[DFT-HSE06] AlAs2In3Sb2 (space group Fmm2) (remark: doubtful: it includes the strain energy of another functional's geometry): ΔH_mix relative to In2AsSb (P-4m2) and Al2AsSb (P-4m2) = 2.339 meV per atom